First-principles data

| compound | functional | result |
|---|---|---|
| Pnma LaYO3(001) on Fdd2 Sr3P4(100), fit 2 | r2SCAN+rVV10 | shortest nearest-neighbor distance across the interface 1.67 Å; interface dipole (ID) -1.56 eV |
| P4/nmm ZrSiSe(001) on R3m Sb2TeSe2(0001) | r2SCAN+rVV10 | shortest nearest-neighbor distance across the interface 3.72 Å |
| film of H-phase Ti₂AlN(0001) on trigonal CaZn₂As₂(0001) | r2SCAN+rVV10 | shortest nearest-neighbor distance across the interface 2.57 Å; interface dipole (ID) 1.01 eV |
| film of hexagonal YSi₂(112̄0) on rhombohedral CuGaO₂(011̄2) | r2SCAN+rVV10 | shortest nearest-neighbor distance across the interface 1.89 Å; interface dipole (ID) -0.125 eV |
| film of monoclinic CuAl(101̄) on rhombohedral Al₂O₃(0001) | r2SCAN+rVV10 | shortest nearest-neighbor distance across the interface 1.91 Å; interface dipole (ID) 1.62 eV |
| P4/mmm TiAlN2(001) [rock salt (100)] on R3m InGaZnO4(11-20) | r2SCAN+rVV10 | shortest nearest-neighbor distance across the interface 1.79 Å; interface dipole (ID) -2.27 eV |
| film of cubic ScAl₃(111) on cubic ThO₂(111), fit 2 | r2SCAN+rVV10 | shortest nearest-neighbor distance across the interface 1.85 Å; interface dipole (ID) 1.46 eV |
| film of 6H SiC(101̄0) on monoclinic Ba₂Bi₂O₅(100) | r2SCAN+rVV10 | shortest nearest-neighbor distance across the interface 1.46 Å |